Q: What does HSE06 give for the gold-chromium pair (Au_Si–Cr_i) in diamond cubic silicon (charge +1, spin 1, about C3v symmetry, nucleus: Si with 4 Si at 2.35 to 2.36 Å, 8.21 Å from the atom with the most spin, mean of 3 alike) (remark: may be spin-contaminated; the isotropic part lacks core polarization)?
A: The A_iso(²⁹Si) is 6.83 MHz and the ²⁹Si dipolar hyperfine coupling T (A∥ = a_iso + 2T) is 2.33 MHz.

Q: What does DD-PBE0 on HSE06 geometries give for the fluorine-titanium pair (F_C–Ti_Si) in 4H-silicon carbide (4H polytype, charge 0, spin 1/2, on the hexagonal site of Si and the quasi-cubic site of C, about Cs symmetry, nucleus: Si with 4 C at 1.87 to 1.90 Å, 3.25 Å from the atom with the most spin, mean of 2 alike) (remark: the isotropic part lacks core polarization)?
A: The A_iso(²⁹Si) is -9.33 MHz and the ²⁹Si dipolar hyperfine coupling T (A∥ = a_iso + 2T) is -0.60 MHz.